{"formula": "Ba1 Cr1 La2 O5", "sg": "Immm, #71", "xc": "r2SCAN+U", "La quadrupolar coupling constant CQ (absolute value) [MHz]": 45.2, "La NQR frequency ν_NQR (highest line) [MHz]": 8.95, "zz component of the Cr electric-field-gradient tensor in its principal axis system [×10²¹ V/m²]": 1.88, "asymmetry parameter η of the Cr EFG tensor": 0.65, "Cr quadrupolar coupling constant CQ (absolute value) [MHz]": 6.83, "Cr NQR frequency ν_NQR (highest line) [MHz]": 3.65}
{"formula": "K1 P2 Pu1 S7", "sg": "P2_1/c, #14", "xc": "r2SCAN", "E above hull [meV/atom]": 0.0, "E_coh [eV/atom]": 3.88, "ρ_calc [g/cm³]": 3.45, "formation enthalpy with spin-orbit coupling [eV/atom]": -1.004}
{"formula": "Cr1 F9 Ti2", "sg": "C2, #5", "xc": "r2SCAN+U shifted to the HSE06 gap", "computed offset of the absorption onset above the band gap [eV]": 0.60, "direct-transition absorption onset at α = 10 × 10⁴ cm⁻¹ [eV]": 3.31, "absorption coefficient at 589 nm from direct transitions [per μm]": 0.00, "η_max of an ideal 0.5 μm thick solar cell (direct transitions only) [%]": 1.3}
{"formula": "Co1 Sn2 Y8", "sg": "C2/m, #12", "xc": "r2SCAN", "DOS at EF with SOC [per eV per atom]": 0.53}
{"formula": "Mn1 O3 Zn2", "sg": "Cc, #9", "xc": "r2SCAN+U", "electron density-of-states effective mass [mₑ]": 0.23, "conduction-band effective DOS at 300 K [per cm³]": 2.8e+18, "energy distance to the next-lowest conduction band with the same spin orientation [eV]": 4.01, "mh [mₑ]": 2.1, "effective hole mass for density of states calculations [mₑ]": 2.8, "effective density of states for holes at T = 300 K [per cm³]": 1.1e+20}
{"formula": "CsHgAl2I8", "sg": "P-3", "xc": "r2SCAN+rVV10", "shortest Al–I bond length [angstrom]": 2.54, "shortest Hg–I bond length [angstrom]": 3.24, "shortest Cs–I bond length [angstrom]": 4.25}
{"formula": "Al4 Ge4 K1 Na3 O16", "sg": "P2_1, #4", "xc": "HSE06", "computed smallest direct gap [eV]": 5.77, "computed energy gap including spin-orbit interaction [eV]": 5.77}
{"formula": "Ba12 P1 Pt5", "sg": "C2/m, #12", "xc": "r2SCAN+rVV10", "Bader volume averaged over Ba sites [Å3]": 46.4, "Bader volume averaged over Pt sites [Å3]": 43.9, "Bader volume averaged over P sites [Å3]": 41.5}